{"compound": "trigonal elemental selenium", "space_group": "P3121", "method": "PET-MAD-S 1.6+D3(BJ) (machine-learned potential)", "lowest optical phonon frequency at Γ (imaginary shown as negative) [cm⁻¹]": 94.97}
{"compound": "CsKRb2Mg4P4", "space_group": "I4mm", "method": "r2SCAN", "lowest optical phonon frequency at Γ (imaginary shown as negative) [cm⁻¹]": 64.29, "mean high-frequency relative permittivity": 5.529, "mean long-wavelength refractive index": 2.351, "n_e − n_o": -0.196}